- LiCu₃ZrTe₄ (lithium copper zirconium telluride) (P4̄3m, No. 215), applied [001]–[110] shear of +3.6%: DFT (LDA) onset of strong absorption (10 per μm) 1.997 eV, reflectance at 589 nm 40.61 %, refractive index at 589 nm 4.354, extinction coefficient at 589 nm 0.813, refractive index at 193 nm 1.873, extinction coefficient at 193 nm 2.035
- MgBe₂S₃ (magnesium beryllium sulfide) (Cc, No. 9): LC-ωPBE onset of strong absorption (10 per μm) 10.53 eV, reflectance at 589 nm 8.672 %, refractive index at 589 nm 1.835, extinction coefficient at 589 nm 0.000, refractive index at 193 nm 2.001, extinction coefficient at 193 nm 0.000
- BeCaO₂ (beryllium calcium oxide) (I4̄2d, No. 122), +1.5% equibiaxial strain in (001): revTPSS onset of strong absorption (10 per μm) 5.656 eV, reflectance at 589 nm 10.53 %, refractive index at 589 nm 1.960, extinction coefficient at 589 nm 0.000, refractive index at 193 nm 2.547, extinction coefficient at 193 nm 0.687
- As₂S₃ (diarsenic trisulfide) (P2₁/m, No. 11): r²SCAN+D4 (remark: doubtful) onset of strong absorption (10 per μm) 1.303 eV, refractive index at 589 nm 4.101, extinction coefficient at 589 nm 2.483; vs experiment: As2S3 (amorphous, glass): refractive index 2.46 (at 1150 nm)
- SrPbZn₂O₂S₂ (P3m1, No. 156), -1.2% uniaxial deformation along [112̄0]: rev-vdW-DF2 onset of strong absorption (10 per μm) 2.989 eV, reflectance at 589 nm 23.40 %, refractive index at 589 nm 2.874, extinction coefficient at 589 nm 0.005, refractive index at 193 nm 2.118, extinction coefficient at 193 nm 1.810
- Sr₂SnO₄ (distrontium stannate) (P4₂/ncm, No. 138), under uniaxial strain of +1% in the [001] direction, other dimensions fixed: hybrid DFT (HSE06) onset of strong absorption (10 per μm) 5.587 eV, reflectance at 589 nm 8.693 %, refractive index at 589 nm 1.836, extinction coefficient at 589 nm 0.000, refractive index at 193 nm 2.181, extinction coefficient at 193 nm 0.241
- HfTiGe2O8 (I-4), +1.6% biaxial strain in the (001) plane, other dimensions held: DFT (r2SCAN) onset of strong absorption (10 per μm) 3.011 eV, reflectance at 589 nm 17.07 %, refractive index at 589 nm 2.408, extinction coefficient at 589 nm 0.000, refractive index at 193 nm 2.046, extinction coefficient at 193 nm 1.218
- BaZn₂As₂ (barium zinc arsenide) (P3̄m1, No. 164), -1% equibiaxial strain in (0001): hybrid DFT (HSE06) onset of strong absorption (10 per μm) 1.903 eV, reflectance at 589 nm 40.43 %, refractive index at 589 nm 4.260, extinction coefficient at 589 nm 0.968, refractive index at 193 nm 1.372, extinction coefficient at 193 nm 2.439
- CdSc2SnO6 (R3): hybrid DFT (HSE06) onset of strong absorption (10 per μm) 5.292 eV, reflectance at 589 nm 11.22 %, refractive index at 589 nm 2.007, extinction coefficient at 589 nm 0.000, refractive index at 193 nm 2.615, extinction coefficient at 193 nm 0.518
- Cu₄TeSeS₆ (P1, No. 1): DFT-PBEsol (remark: doubtful: it relaxed to a cell whose proportions differ from the given one's by over 8%) onset of strong absorption (10 per μm) 1.081 eV, reflectance at 589 nm 43.55 %, refractive index at 589 nm 3.895, extinction coefficient at 589 nm 1.907, refractive index at 193 nm 1.898, extinction coefficient at 193 nm 1.870
- 6H-SiC (P63mc), +0.75% shear strain between [1-100] and [11-20]: DFT-PBEsol onset of strong absorption (10 per μm) 4.457 eV, reflectance at 589 nm 22.95 %, refractive index at 589 nm 2.840, extinction coefficient at 589 nm 0.000, refractive index at 193 nm 3.848, extinction coefficient at 193 nm 1.972; vs experiment: unstrained SiC (6H, P63mc): refractive index 2.7
- NiAs-type BaO (P63/mmc), -0.8% biaxial strain in the (11-20) plane: evGW0@r²SCAN onset of strong absorption (10 per μm) 5.099 eV, reflectance at 589 nm 11.49 %, refractive index at 589 nm 2.025, extinction coefficient at 589 nm 0.000, refractive index at 193 nm 2.395, extinction coefficient at 193 nm 0.904; vs experiment: unstrained BaO (Fm-3m): refractive index 1.98 (at 589 nm, made by fusion)